With r2SCAN+rVV10, we obtain for As1 Cd1 Sb1 Sn1 [#160] an orbital-resolved DOS at E_F for Cd 4d (eV⁻¹ per Cd atom) of 0.003, an orbital-resolved DOS at E_F for Sn 5s (eV⁻¹ per Sn atom) of 0.002, an orbital-resolved DOS at E_F for Sn 5p (eV⁻¹ per Sn atom) of 0.001, an orbital-resolved DOS at E_F for Sb 5s (eV⁻¹ per Sb atom) of 0.001, an orbital-resolved DOS at E_F for Sb 5p (eV⁻¹ per Sb atom) of 0.015 and an orbital-resolved DOS at E_F for As 4s (eV⁻¹ per As atom) of 0.00.

Calculations on Cu3 Nb1 O16 P4 [#6] with DFT-r2SCAN yield an orbital-resolved DOS at E_F for Cu 3d (eV⁻¹ per Cu atom) of 0.24, an orbital-resolved DOS at E_F for Nb 4d (eV⁻¹ per Nb atom) of 0.015, an orbital-resolved DOS at E_F for P 3p (eV⁻¹ per P atom) of 0.007 and an orbital-resolved DOS at E_F for O 2p (eV⁻¹ per O atom) of 0.076.

Calculations on Ag1 Si3 Sr2 [#70] with DFT-r2SCAN yield an orbital-resolved DOS at E_F for Sr 4d (eV⁻¹ per Sr atom) of 0.21, an orbital-resolved DOS at E_F for Ag 4d (eV⁻¹ per Ag atom) of 0.020 and an orbital-resolved DOS at E_F for Si 3p (eV⁻¹ per Si atom) of 0.18.

Calculations on Nb2GaB [P63/mmc] with DFT-r2SCAN yield an orbital-resolved DOS at E_F for Nb 4d (eV⁻¹ per Nb atom) of 0.40, an orbital-resolved DOS at E_F for Ga 4s (eV⁻¹ per Ga atom) of 0.006, an orbital-resolved DOS at E_F for Ga 4p (eV⁻¹ per Ga atom) of 0.11 and an orbital-resolved DOS at E_F for B 2p (eV⁻¹ per B atom) of 0.022.

With DFT-r2SCAN, we obtain for Ga1 S8 W4 [#216] an orbital-resolved DOS at E_F for Ga 4s (eV⁻¹ per Ga atom) of 0.010, an orbital-resolved DOS at E_F for Ga 4p (eV⁻¹ per Ga atom) of 0.061, an orbital-resolved DOS at E_F for W 5d (eV⁻¹ per W atom) of 1.61 and an orbital-resolved DOS at E_F for S 3p (eV⁻¹ per S atom) of 0.15.

With DFT-r2SCAN, we obtain for Ag8 Al2 Zn1 [#12] an orbital-resolved DOS at E_F for Ag 4d (eV⁻¹ per Ag atom) of 0.042, an orbital-resolved DOS at E_F for Zn 3d (eV⁻¹ per Zn atom) of 0.004 and an orbital-resolved DOS at E_F for Al 3p (eV⁻¹ per Al atom) of 0.44.

Calculations on Ta1 Ti4 Zn5 [#123] with DFT-r2SCAN yield an orbital-resolved DOS at E_F for Ti 3d (eV⁻¹ per Ti atom) of 0.83, an orbital-resolved DOS at E_F for Ta 5d (eV⁻¹ per Ta atom) of 0.66 and an orbital-resolved DOS at E_F for Zn 3d (eV⁻¹ per Zn atom) of 0.015.

With DFT-r2SCAN, we obtain for Fe2GeSi [P4/mmm] an orbital-resolved DOS at E_F for Fe 3d (eV⁻¹ per Fe atom) of 0.13, an orbital-resolved DOS at E_F for Ge 4s (eV⁻¹ per Ge atom) of 0.049, an orbital-resolved DOS at E_F for Ge 4p (eV⁻¹ per Ge atom) of 0.032 and an orbital-resolved DOS at E_F for Si 3p (eV⁻¹ per Si atom) of 0.027.

Calculations on Cu5 Ge1 [#65] with DFT-r2SCAN yield an orbital-resolved DOS at E_F for Cu 3d (eV⁻¹ per Cu atom) of 0.10, an orbital-resolved DOS at E_F for Ge 4s (eV⁻¹ per Ge atom) of 0.069 and an orbital-resolved DOS at E_F for Ge 4p (eV⁻¹ per Ge atom) of 0.54.

With r2SCAN+U, we obtain for Cu2 Mo3 O12 Yb1 [#11] an orbital-resolved DOS at E_F for Yb 5d (eV⁻¹ per Yb atom) of 0.026, an orbital-resolved DOS at E_F for Yb 4f (eV⁻¹ per Yb atom) of 3.42, an orbital-resolved DOS at E_F for Cu 3d (eV⁻¹ per Cu atom) of 1.04, an orbital-resolved DOS at E_F for Mo 4d (eV⁻¹ per Mo atom) of 0.15 and an orbital-resolved DOS at E_F for O 2p (eV⁻¹ per O atom) of 0.046.

With DFT-r2SCAN, we obtain for Cu8Sb [I4/mmm] an orbital-resolved DOS at E_F for Cu 3d (eV⁻¹ per Cu atom) of 0.10, an orbital-resolved DOS at E_F for Sb 5s (eV⁻¹ per Sb atom) of 0.066 and an orbital-resolved DOS at E_F for Sb 5p (eV⁻¹ per Sb atom) of 0.51.

With DFT-r2SCAN, we obtain for Ag2 In3 La2 [#12] an orbital-resolved DOS at E_F for La 5d (eV⁻¹ per La atom) of 1.01, an orbital-resolved DOS at E_F for La 4f (eV⁻¹ per La atom) of 0.10, an orbital-resolved DOS at E_F for Ag 4d (eV⁻¹ per Ag atom) of 0.065, an orbital-resolved DOS at E_F for In 5s (eV⁻¹ per In atom) of 0.049 and an orbital-resolved DOS at E_F for In 5p (eV⁻¹ per In atom) of 0.46.

With DFT-r2SCAN, we obtain for Cu6 Li1 Rh1 [#187] an orbital-resolved DOS at E_F for Rh 4d (eV⁻¹ per Rh atom) of 0.87 and an orbital-resolved DOS at E_F for Cu 3d (eV⁻¹ per Cu atom) of 0.17.

Calculations on Ga3 La1 Pt2 [#63] with DFT-r2SCAN yield an orbital-resolved DOS at E_F for La 5d (eV⁻¹ per La atom) of 0.67, an orbital-resolved DOS at E_F for La 4f (eV⁻¹ per La atom) of 0.083, an orbital-resolved DOS at E_F for Pt 5d (eV⁻¹ per Pt atom) of 0.23, an orbital-resolved DOS at E_F for Ga 4s (eV⁻¹ per Ga atom) of 0.024 and an orbital-resolved DOS at E_F for Ga 4p (eV⁻¹ per Ga atom) of 0.23.

Calculations on Bi1 In4 Se8 Sn1 [#160] with r2SCAN+rVV10 yield an orbital-resolved DOS at E_F for Se 4p (eV⁻¹ per Se atom) of 0.11.

With DFT-r2SCAN, we obtain for Ag6 Mg1 Zn5 [#65] an orbital-resolved DOS at E_F for Ag 4d (eV⁻¹ per Ag atom) of 0.031 and an orbital-resolved DOS at E_F for Zn 3d (eV⁻¹ per Zn atom) of 0.004.